Simulation summary

NaSr2Zr2TaN6 (space group C2/m) | hybrid DFT (HSE06) | E_f: -1.27 eV/atom
VO2 (vanadium oxide) (space group Pmma) | r2SCAN+U | E_f: -2.46 eV/atom; vs measured: V2O4 (α, P21/c): formation enthalpy -341.1 kcal/mol (298 K)